When ML CuInP$_2$S$_6$ (CuInP$_2$S$_6$ prototype) (ε$_{xx}$ = ε$_{yy}$ = -1%, uniform P → −P switching in a fixed cell) is calculated with r2SCAN+rVV10 (remark: not checked against measurements), the switching barrier is 220.05 meV per 10-atom cell.